At the rev-vdW-DF2 level, CoCp(CO)2 adsorbed on bare Ni(111) (non-dissociative adsorption, θ = 1.20 nm⁻²) shows a shortest bond from adsorbate C to surface Ni of 1.94 Å.
At the rev-vdW-DF2 level, Ni-terminated δ-Ni2Si(100) (axes b < a < c) with adsorbed cyclo[C(CHCH2)CHCHCHCH] shows a shortest bond from adsorbate C to surface Ni of 2.04 Å and a longest C-C bond length within the adsorbate of 1.47 Å.